We ran PW6B95-D3(BJ)//ωB97X-D3(BJ) on the reaction of MoCl4 with HCOOH to form Mo(HCOO)Cl3 and HCl in the gas phase (remark: the same calculation in ωB97M-V missed its lab check on activation energies) and found that its H(TS) − H(separated reactants) at 298 K on the triplet (S = 1) surface is 22.8 kJ/mol.
When the reaction Ge2H6(g) → GeH3* + GeH3* (dissociative adsorption) at the two atoms of one dimer (bare Ge and bare Ge) on H-precovered Si0.5Ge0.5(001)-(2×1), reaction site excepted, under −2.0% epitaxial strain to match Si (lateral cell area of 2.36 nm²) is calculated with transition-state theory on HSE06-D3(BJ)//r²SCAN+rVV10 (remark: r2SCAN+rVV10 missed its lab check on barriers; one random arrangement of the alloy), the decadic logarithm of the rate per available site in 1/s, from the gas phase over the barrier, at 1 Torr and 400 °C is -1.2, the decadic logarithm of the rate per available site in 1/s, from the gas phase over the barrier, at 1 Torr and 600 °C is -0.6, the decadic logarithm of the rate per available site in 1/s, from the gas phase over the barrier, at 1 Torr and 800 °C is -0.1, the decadic logarithm of the rate per available site in 1/s, from the gas phase over the barrier, at 1 Torr and 1000 °C is 0.2, the lg(k/s⁻¹), adsorbed state → TS, at 400 °C is 4.9 and the lg(k/s⁻¹), adsorbed state → TS, at 600 °C is 6.6.
When a recoiling Si atom in Si3N4 (β-Si3N4 structure, bonded to 4 N, 182-atom cell at 0 K, kicked along [0.18 -0.36 0.18 -1], 49° from pointing at a bonded neighbour, on a line that passes 0.8 Å from the Si atom 4.1 Å ahead, one trajectory after a recoil of 67.5 eV) is calculated with DFT (r2SCAN) (remark: not checked against measurements), the maximum potential energy along the trajectory relative to the perfect crystal is 48.80 eV.
When monolayer SnS2 on a polar monolayer of α-In2Se3-type Ga2S3 (1×1 on 1×1 cells, the polar layer strained to fit, the polar layer's dipole towards SnS2, which lies on its fourfold side) is calculated with rev-vdW-DF2 (remark: not checked against measurements), the valence band edge referenced to the upper vacuum level is -5.788 eV and the conduction band edge with respect to the vacuum level above the slab is -5.442 eV.
We ran ωB97M(2)//PBE0-D3(BJ) on the gas-phase reaction ReCp(CO)2(NCMe) → ReCp(CO)2 + MeCN (NCMe: acetonitrile) (remark: not checked against measurements) and found that its DH_298 (bond dissociation enthalpy) is 180.6 kJ/mol.
When the gas-phase dissociative ionization e⁻ + GeMe(OMe)3 → GeMe(OMe)2⁺ + OCH3 + 2 e⁻ is calculated with PBE0-D3(BJ)//ωB97X-D3(BJ) (remark: not checked against measurements), the 0 K thermochemical threshold energy is 10.33 eV.
When MgO in the rock-salt structure with Be occupying 1 of the 16 Mg sites in the cell (coherent (001) layer, biaxial misfit strain um = +2%, Cm phase, pseudo-cubic axes ordered a ≤ b) is calculated with DFT (LDA) (remark: not checked against measurements; includes local shifts around the defects), the mean Mg polar displacement ⟨ua⟩ is 0.021 angstrom, the polar displacement parallel to b averaged over magnesium sites is 0.021 angstrom, the average c-axis polar displacement of magnesium atoms is 0.014 angstrom and the ionic polarization calculated from formal charges is 11.8 μC cm⁻².
We ran PBEsol on rescaled r²SCAN geometries on the Mo-P pair (Mo on Cu's site and P on Cu's site) in cubic Cu [Fm-3m] (108 atoms in the defect-free supercell) (remark: the same calculation in r2SCAN missed its lab check on indium's pairs in Cu and Ag) and found that its E_bind for the most energetically favourable geometry found (positive if bound) is 0.434 eV.
We ran r²SCAN + dilute-defect thermodynamics on tetragonal zirconium silicide Zr2Si [I4/mcm] (Zr-rich by 0.2 at.%) (remark: this method missed its lab check on diffusion in compounds; a lower path may exist) and found that its total effective activation energy Qc for diffusion parallel to the c axis by the Si antisite/vacancy defect pair at 300 °C, sum of formation and migration terms is 11.64 eV.
We ran DFT (PBEsol) on an anatase TiO2 supercell of 8 formula units containing 2 N substituted for O and 1 O vacancy (energetically most favorable arrangement found, stress-free (C2/m), referred to the ideal anatase cell with a ≤ b) (remark: the same calculation in r2SCAN+rVV10 missed its lab check) and found that its frequency of the a-polarised soft phonon is 277 cm-1, its soft phonon frequency for polarization along b is 49 cm-1, its soft-mode wavenumber along c is 334 cm-1, its soft-mode fraction of the ionic dielectric constant along a is 0.47, its soft-mode fraction of the ionic dielectric constant along b is 0.28 and its ratio of the soft-mode dielectric strength to the ionic permittivity along c is 0.43.
We ran ωB97M-V/SMD//B3LYP-D4 on the intermediate in the aqueous cleavage of the Si-Si bond of SiF2-Si on an edge of a ten-atom cage cut from silicon and capped with H, as on a (100) face (a cluster model of silicon) by HF (3 further explicit waters, etchant at 1 mol/L, associative path; at this point: adduct) and found that its bond order (Wiberg) of the Si–Si linkage to the departing fragment is 0.90, its intrinsic atomic orbital (IAO) charge on the Si center is 1.25 e and its IAO partial charge of the leaving silicon atom is -0.04 e.
We ran TASK on r²SCAN geometries on Si3Ge:As (P-4m2, 12.5% of Ge sites, [As] = 1.5×10²¹ cm⁻³) (ordered alloy, neutral dopants in a periodic supercell, undoped r2SCAN lattice parameters, without SOC) (remark: not checked against measurements) and found that its number of conduction electrons per impurity atom is 1.
We ran r²SCAN-D4//ωB97X-D3(BJ) on the gas-phase ion-pair formation e⁻ + AlMeBr2 → AlMeBr⁺ + Br⁻ + e⁻ (remark: not checked against measurements) and found that its 0 K thermochemical threshold energy is 7.96 eV.
When the gas-phase reaction CuCp(PF3) → CuCp + PF3 is calculated with a collision-limit estimate on ωB97M(2)//PBE0-D3(BJ) (remark: not checked against measurements), the upper-bound log10 k(p→∞) at 200 °C, with k in s⁻¹ is -4.5, the upper-bound log10 k(p→∞) at 300 °C, with k in s⁻¹ is -0.3 and the upper-bound log10 k(p→∞) at 400 °C, with k in s⁻¹ is 2.5.
We ran HSE06 ΔSCF on r²SCAN+rVV10 geometries on an F atom (bonded to W; one of 4 alike) of intact adsorbed WF6 on bare α-Al2O3(0001) (coverage 0.73 per nm²) (remark: its lab check passed, but had no case like this; partly dissociated, with a bond stretched by over 18%; at best metastable, as a reacted form is lower; a bond of the surface opens; less sure, as electrons probably drifted into a level that the hole pulls down) and found that its F 1s BE (vs. E_vac of the adsorbate-free surface, one-point calibration to experiment) is 690.68 eV.
When migration of the W interstitial in cubic hafnium nitride HfN [Fm-3m] is calculated with DFT (r2SCAN), the QTAIM charge of W in the ground-state configuration is 0.26 e, the magnetic moment of W in the lowest-energy state is 0.0 μ_B, the defect-induced volume change upon relaxation, lowest-energy state is 27.6 Å^3, the minimum W-N distance in the ground state is 2.03 angstrom and the minimum W-Hf distance in the ground state is 2.28 angstrom.